Calculated properties

Calculations on tetragonal Cu$_4$P [I4/m] with MACE-MPA-0 (machine-learned potential) yield a volume of 12.1 Å^3/atom.
Calculations on hexagonal La$_2$Ni$_2$AsP [P$\bar{6}$m2] with DFT-HSE06 yield a calculated E$_g$ of 0.00 eV.
Calculations on trigonal CaMg$_2$Sb$_2$O$_8$ [P$\bar{3}$] with AM05 yield a volume of 16.3 Å^3/atom.
With DFT (LDA), we obtain for hexagonal Mg$_3$BN$_3$ [P6$_3$/mmc] ((0001) biaxial strain, ε$_∥$ = -3%, ε$_⊥$ = 0) a calculated E$_g$ of 1.68 eV.
With DFT-HSE06, we obtain for monoclinic NaLiCdO$_2$ [C2/m] (under biaxial strain of +0.75% in the (001) plane) a cell parameter a of 11.66 Å, a length of lattice vector b of 3.419 Å, a c lattice constant of 6.673 Å, a calculated density of 4.403 g/cc, an average nearest-neighbor distance of 2.057 Å and a shortest bond length from Cd to its first coordination sphere of 2.119 Å.
With r2SCAN-L, we obtain for hexagonal TiPtGe [P$\bar{6}$2m] a density of states N(E) averaged over approximately E$_F$ ± 0.2 eV of 0.566 states/eV per atom.
Calculations on tetragonal CsGaF$_4$ [P4/mmm] with PET-MAD-S 1.6 (machine-learned potential) yield a volume of 16.1 Å^3/atom.
With DFT-r2SCAN, we obtain for monoclinic Ru$_3$Co$_2$Al$_5$ [P2/m] a bulk resistivity at room temperature of 9.6 micro-ohm cm.
Calculations on TiRhCu4 [F-43m] with DFT-PBEsol yield a ΔE$_f$ of -0.18 eV/atom.
With DFT (LDA), we obtain for Na2Be2SbAs [P-6m2] (1 + 1 superlattice) a bulk elastic modulus of 44 GPa.
Calculations on monoclinic VSeBr [P2$_1$/m] (under 4 GPa pressure) with HISS yield a largest local spin magnetic moment μ$_{spin}$ of 2.083 Bohr magnetons.
Calculations on cubic Li$_3$VTe$_4$ [P$\bar{4}$3m] with DFT-PBEsol yield a direction-averaged hole mass m$_h$ (harmonic mean) of 1.057 m0, an elastic stiffness coefficient c$_{11}$ of 18.67 GPa, an elastic stiffness coefficient c$_{12}$ of 2.32 GPa and an elastic stiffness coefficient c$_{44}$ of -0.05 GPa.